Computed values

compound, symmetry, theory, result, experiment
Ge2InSbTe5, No. 156, r2SCAN+rVV10, density 6.33 g/cm³; energy above competing phases 46 meV/atom; cohesive energy 3.04 eV/atom; states at Fermi level 0.33 per eV per atom, "Ge2InSbTe5 (trigonal, P-3m1): density = 6.4356 g/cm³ (X-ray density from lattice parameters)"
CaCu5, No. 191, DFT-r2SCAN, share of sunlight that a flat surface absorbs 27 %; plasmonic quality −ε1/ε2 at 800 nm 1.72; reflectance at 800 nm 83 %; transmittance of daylight through a film 10 nm thick 37 %; contrast of the reflectance between polarisations at 800 nm 16 points; ratio of the second-greatest to the greatest of the three principal plasma energies 0.68, -